Simulation summary

Pt incorporated on the Hf sublattice in ordered Hf0.5Zr0.5O2 in P21, No. 4 (chemically ordered alloy) was studied in r2SCAN, where its distance from the Pt atom to its nearest neighbour, O (charge -4) equals 2.02 Å and its displacement of the Pt atom from the lattice site (charge -4) equals 1.26 Å.